Compound  Space group  System  Theory  Remark  Result
PbFBr  -  isolated sheet, in the PbFI lattice  HSE06  -  mean nearest-neighbour distance 2.781 Å; thickness d from the bottommost to the topmost atom 5.491 Å; mean bond length between the Br site and its 8 nearest neighbours 3.343 Å
Sn₂S₃Se  C2/m  in the Zr₂S₃Se lattice  rev-vdW-DF2  -  mean nearest-neighbour distance 2.594 Å; mean bond length between the Sn site and its 6 nearest neighbours 2.618 Å
K₂CdTiO₄  I4̄  under +3.38% shear between [001] and [110]  r2SCAN  -  mean nearest-neighbour distance 2.085 Å; shortest O nearest-neighbour distance 1.821 Å; longest O bond length in the first coordination shell 1.829 Å
CoPd₃  P4/nmm  in the CoNi₃ lattice  PBEsol  -  mean nearest-neighbour distance 2.369 Å; mean bond length between the Pd site and its 12 nearest neighbours 2.487 Å
BaSrZr₂O₆  R3m  10 GPa  PBEsol  doubtful: the cell's symmetry or starting geometry may have kept it from a lower structure  mean nearest-neighbour distance 2.204 Å; shortest Sr nearest-neighbour distance 2.859 Å; longest Sr bond length in the first coordination shell 2.859 Å
TiNb₄Mo  F4̄3m  in the TiV₄Mo lattice  r2SCAN  -  mean nearest-neighbour distance 2.618 Å; mean bond length between the Nb site and its 6 nearest neighbours 2.478 Å
PbRhO₃  P6₃/mmc  in the BaRhO₃ lattice  r2SCAN  -  mean nearest-neighbour distance 2.182 Å; mean bond length between the Pb site and its 12 nearest neighbours 2.962 Å
MnNi₆Al  P4/mmm  in the MnNi₆In lattice  r2SCAN  -  mean nearest-neighbour distance 2.554 Å; mean bond length between the Al site and its 12 nearest neighbours 2.556 Å
CaSn₂Cd₃O₆  P4mm  in the CaSn₂Zn₃O₆ lattice  r²SCAN+D3(BJ)  -  mean nearest-neighbour distance 2.130 Å; mean bond length between the Cd site and its 4 nearest neighbours 2.156 Å
CsCl-type RhAl  -  +1.5% biaxial strain parallel to (001), zero out-of-plane strain  r2SCAN  -  mean nearest-neighbour distance 2.605 Å; shortest Rh nearest-neighbour distance 2.605 Å; longest Rh bond length in the first coordination shell 2.605 Å
TlGaF₆  R3̄  in the InGaF₆ lattice  r2SCAN  doubtful: two programs disagree under PBEsol  mean nearest-neighbour distance 1.928 Å
FeCo₂Ni  P4/mmm  in the WCo₂Ni lattice  PBEsol  -  mean nearest-neighbour distance 2.501 Å; mean bond length between the Fe site and its 12 nearest neighbours 2.519 Å
La₂Zn₅Sn₃  P4̄m2  in the La₂Zn₅Ga₃ lattice  r2SCAN  -  mean nearest-neighbour distance 2.650 Å; first-shell ⟨d⟩ at the Sn site 2.718 Å
C10H7Bi3  P-1  on the lattice of C10H7Sb3  HSE06+D3  -  mean nearest-neighbour distance 1.368 Å; first-shell ⟨d⟩ at the Bi site 1.970 Å
HfSiO₄  F4̄3m  ε = +2.4% along [110], all other strain components zero  r2SCAN  -  mean nearest-neighbour distance 1.683 Å; shortest Hf nearest-neighbour distance 1.940 Å; longest Hf bond length in the first coordination shell 1.954 Å
In4AlN3As2  Cm  +2% uniaxial strain along [010], other dimensions held  r2SCAN  -  mean nearest-neighbour distance 2.186 Å; shortest Al nearest-neighbour distance 1.878 Å; longest Al bond length in the first coordination shell 2.072 Å